The (111) surface of W (space group Im-3m) (6.4 Å film) was studied in PBE, where its N(E) within ~0.2 eV of E_F equals 0.926 states/eV per atom.
Hf2SnGeO8 (space group Immm) was studied in BLYP (remark: doubtful: it includes the strain energy of another functional's geometry), where its HfGeO4–HfSnO4 mixing energy (Cmmm endmembers as reference) equals 4.915 meV atom⁻¹.